Simulation summary

At the HSE06 level, the NaMn3O6(010) surface (C2/m) (8.4 Å thick) shows a CBM depth below vacuum of 3.70 eV.
According to PBEsol, the ErPdAsP(100) surface (P4/nmm) (5.8 Å thick) has an average DOS within approximately ±0.2 eV of the Fermi level of 1.918 states/eV per atom, a spin polarization near E_F of -73.14 % and a highest spin moment of any atom of 2.540 μB.
At the r2SCAN level, C substituting for N (site 1 of 3) in Zr6N5 (C2/m) (1 in 15) shows an average DOS within approximately ±0.4 eV of the Fermi level of 0.336 states/eV per atom.
At the PBEsol level, RuIr (Pmma) shows a computed energy gap of 0.00 eV.